Q: What does r2SCAN+rVV10 give for a surface Zn atom (bonded to 4 O, and to Cl of the adsorbate; 1.2 Å below the adsorbate-free surface's top heavy atom; one of 2 alike) beside reacted Cl2 (split into Cl (on Zn) and Cl (on O and Zn)) on hydroxylated wz-ZnO(0001) (5.6 μ-OH nm⁻²) (surface concentration Γ = 0.92 nm⁻²) (remark: the slab has an unscreened polarization field; other products may be lower)?
A: The min. Zn-O bond distance is 1.99 angstrom, the length of the longest zinc–oxygen bond is 2.21 angstrom and the Zn–Cl bond length to the adsorbate is 2.50 angstrom.